First-principles data

[DFT-PBE] MnNiPtCu [Pmmm]: largest atom-resolved magnetic moment = 3.57 Bohr magnetons, μ_0M = 0.97 T, absolute DOS spin polarization at E_F = 55 %, FM stabilisation energy against the most favourable competing order = 28 meV per magnetic atom
[DFT (r2SCAN)] MgLa2N [Cmcm, #63]: ΔE_f = -0.81 eV per atom
[DFT (r2SCAN)] IrFeMn4 [P-1, #2]: theoretical density = 9.50 g/cm³, E_coh = 4.29 eV per atom, density of states at the Fermi level = 0.531 per eV per atom
[DFT-PBE] W2YB2 [C2/c, #15]: ΔE_f = -0.08 eV per atom
[DFT-PBE] osmium monosilicide [Pm-3m, #221]: ΔE_f = -0.33 eV per atom [experiment: OsSi (P213): formation enthalpy = -65.2 kJ/mol (298 K)]
[hybrid DFT (HSE06)] GaMgAgF6 [Imma, #74]: calculated direct band gap = 4.88 eV
[DD-RSH-CAM with spin-orbit coupling] CsSiBS4 [I-4, #82]: calculated band-gap energy = 5.46 eV
[DFT (r2SCAN)] MnCu2O4 [Cmmm, #65]: ΔE_f = -1.20 eV per atom